[PBEsol] monoclinic Ga5Ru2Sr (C2/m): DOS near E_F (about ±0.4 eV) = 0.518 states/eV per atom
[rVV10] monoclinic AsBrS (P21/m), Ge(As), 1 out of 8: energy of substitution = 0.05 eV